Calculated properties

Cl-decorated Σ17 [001](530) symmetric tilt GB of bcc-W, 1.14 at/nm² of solute; r²SCAN (remark: this method missed its lab check); segregation energy from its most stable site in bulk W (negative if bound) (most stable site): -2.80 eV